Within r²SCAN, Cu3MgV4O14 in P1 is found to have a bulk modulus K of 75 GPa. Within r2SCAN+rVV10, La₂MgCoSb in P4/mmm is found to have an electric field gradient V_zz at Sb of 0.88 ×10²¹ V/m², an EFG asymmetry (Sb) of 0.00, a magnitude of the Sb quadrupole coupling constant of 11.6 MHz and a highest Sb NQR frequency of 3.48 MHz. Within r²SCAN, Sr₃Au₄Zn₂Al₂ in P3̄m1 is found to have an electric field gradient V_zz at Zn of 8.28 ×10²¹ V/m², an EFG asymmetry (Zn) of 0.00, a magnitude of the Zn quadrupole coupling constant of 24.4 MHz and a highest Zn NQR frequency of 7.33 MHz. Y₅GeTe₅ in C2/m was studied in r2SCAN+rVV10, where its bare Drude plasma energy equals 2.69 eV, its lowest principal unscreened plasma frequency equals 2.43 eV, its energy of the lowest plasmon mode equals 0.94 eV, its width of the transparent region above the plasmon frequency equals 0.34 eV, its solar absorptivity of the opaque material equals 68 % and its visible transmittance T_vis at a film thickness of 10 nm equals 54 %.